crystal  symmetry  functional  remark  result
AuSbS2  Pm  BEEF-vdW  -  energy of formation -0.1 eV per atom
LaZnAs  P3m1  HSE06 hybrid DFT  doubtful: it includes the strain energy of another functional's geometry  energy of formation -1.0 eV per atom
NbOI2  C2  r2SCAN+D3(BJ)  -  volume 27 Å³ per atom
Mo2Rh  Fd-3m  DFT-LDA  -  density of states within about 0.2 eV of the Fermi level 0.682 states/eV per atom